First-principles data

Compound & Space group & System & Functional & Specific surface energy [J/m^2] \\
\hline
MgBa2AsP(101) surface & No. 12 & - & r²SCAN & 0.60 \\
CsCl-type CoSc(111) surface & - & - & r²SCAN & 2.04 \\
chalcopyrite CuGaTe2 & I-42d & (102) surface & r²SCAN & 0.40 \\
InW15B16(113) surface & No. 5 & - & r²SCAN & 2.09 \\
RbLi6TaO6 & R-3m & (10-11) surface & r²SCAN & 0.63 \\
ordered CdSnAs1.5P0.5(30-1) surface & No. 5 & - & r²SCAN+rVV10 & 0.73 \\
Y2TiN3 & P-3m1 & (10-12) surface & r²SCAN & 1.05 \\
AlNb4C2(023) surface & No. 63 & - & GGA-PBEsol & 2.56 \\